First-principles data

According to MACE-MPA-0+D3(BJ) (machine-learned potential), a neutral Cu interstitial in Cd2Sn3ZnO6 [Cm] (24-atom cell, from the pure elements) has a formation energy E_f of 1.0 eV.
At the r²SCAN+SOC level, a neutral Pd vacancy (11-fold site) in PtPd5As [P4/mmm] (28-atom cell, from the pure elements) (remark: doubtful: it includes the strain energy of another functional's geometry) shows a formation energy E_f of 1.1 eV.
According to r²SCAN, a neutral Ni-on-Cu antisite in Ni4CuAl3 [P4/mmm] (32-atom cell, from the pure elements) has a formation energy E_f of 0.2 eV.
At the HSE level, a neutral Sn-on-Ge antisite (site 8 of 9) in Sn7Ge9 [P1] (32-atom cell, Sn-rich) (remark: doubtful: it includes the strain energy of another functional's geometry) shows a formation energy E_f of 0.0 eV.
According to GGA-PBEsol, a neutral missing Ni atom (v_{Ni}) (site 1 of 4) in intermetallic Fe4PdNi7 [P-1, triclinic] (24-atom cell, from the pure elements) has a formation energy E_f of 1.7 eV.
According to HSE, a neutral Pt interstitial in La2ScPt3Si4 [P-4m2] (30-atom cell, from the pure elements) (remark: doubtful: it includes the strain energy of another functional's geometry) has a formation energy E_f of 0.8 eV.
At the GGA-PBEsol level, a neutral missing U atom (v_{U}) in potassium uranate [I4/mmm, tetragonal] (35-atom cell, from the pure elements) shows a formation energy E_f of 20.6 eV.
According to r²SCAN+SOC, neutral Pt on the La site (Pt_{La}) in intermetallic La2Pt4ZnGa3 [P-4m2, tetragonal] (30-atom cell, from the pure elements) (remark: doubtful: it includes the strain energy of another functional's geometry) has a formation energy E_f of 3.6 eV.
At the GAM level, a neutral missing Ga atom (v_{Ga}) (site 1 of 2) in gallium aluminum antimonide Ga4Al3Sb7 [R3, rhombohedral] (28-atom cell, from the pure elements) (remark: doubtful: it includes the strain energy of another functional's geometry) shows a formation energy E_f of 2.0 eV.
According to PET-OMat-S+D3(BJ) (machine-learned potential), a neutral Se interstitial in Hf2SnS4Se2 [Cm] (27-atom cell, from the pure elements) has a formation energy E_f of 1.4 eV.
At the GGA-PBEsol level, a neutral Na-on-Ir antisite in NaIrS2 [R-3m] (28-atom cell, from the pure elements) shows a formation energy E_f of 0.0 eV.
According to GGA-PBEsol, neutral Se on the Te site (Se_{Te}) (site 3 of 5) in Zn8Se3Te5 [Cm, monoclinic] (32-atom cell, from the pure elements) has a formation energy E_f of -0.5 eV.